Computed values

According to r²SCAN+rVV10, WP₂H in R3̄m has a lowest optical vibration at Γ of 55 cm⁻¹ and a highest vibration at Γ, with the longitudinal shift of 2388 cm⁻¹.